Calculated properties

Sn [Fm-3m]; PBE+D2; calculated band gap: 0.00 eV; vs experiment: Sn (α): band gap = 0.0 eV (300 K, direct)
ordered PbSe0.5Te0.5 [R3m]; PBE (remark: without LO-TO splitting); top optical phonon: 147 cm-1
Ta5Cr3Al2C6 [P3m1]; PBEsol; net moment: 0.29 μB/atom
VSnS4 [P3m1]; PBE+D3(BJ); volume: 19.9 Å³/atom
Pb2ZrTiO6 [P4/mmm], on the lattice of Ba2ZrTiO6; PBEsol; hole mass (harmonic mean over directions): 0.453 m_e
AlGe2TaO6 [P4/mmm]; MACE-MPA-0 (machine-learned potential); volume: 12.0 Å³/atom
Sr2MoReO6 [Fm-3m]; vdW-DF-C09; density of states within about 0.2 eV of the Fermi level: 0.340 states/eV per atom
BiIn2SbTe6 [R3m]; PBE+D3(BJ); volume: 31.4 Å³/atom